* amorphous indium zinc oxide with an atomic In:Zn ratio of 1:2, O atom (bonded to 2 In and 2 Zn; 3.96 Å from the defect) at an O vacancy holding two H (charge 0; as two H on metals; the missing O was bonded to 4 In; nearest metals In at 2.3 Å, In at 2.6 Å, In at 2.6 Å, In at 2.8 Å and Zn at 3.0 Å): LAK on r2SCAN geometries (remark: such values missed their lab check; a learned potential made the glass) quadrupole coupling C_Q of ¹⁷O -2.41 MHz
* bare Ru(0001) surface, reaction OctPO3H2 → C8H18O3P* + H* (by O-H scission; OctPO3H2 = octylphosphonic acid), lateral cell area: 1.57 nm²: rev-vdW-DF2//r2SCAN+rVV10 (remark: r2SCAN+rVV10 missed its lab check on barriers; crowded by its periodic images) activation barrier (from the adsorbed state) 0.32 eV, transition-state energy (relative to the separated reactants) -1.55 eV
* abstraction reaction RhH(CO)₄ + CH₃ → Rh(CO)₄ + CH₄ in the gas phase: ωB97M-V//ωB97X-D3(BJ) Eckart tunneling factor at the highest transition state (100 °C) 1, Eckart tunneling factor at the highest transition state (200 °C) 1, Eckart tunneling factor at the highest transition state (300 °C) 1, Eckart tunneling factor at the highest transition state (400 °C) 1
* MoO₂Br₂ adsorbed on Mo(110) already carrying 10.7 NH adsorbates per square nanometre, simulation cell of 1.12 nm² in the surface plane: r2SCAN+rVV10//rev-vdW-DF2 (remark: the same calculation in rev-vdW-DF2 missed its lab check on clean surfaces; the layer rearranges into a higher form than its reference, and a lower one may exist) adsorption energy (negative if bound) -3.27 eV